formula, space group, functional, electrical resistivity at 300 K [μΩ-cm]
Hf2CN, I41/amd, PBEsol, 10.9
Zr2AuAg, P4/mmm, PBEsol, 22.6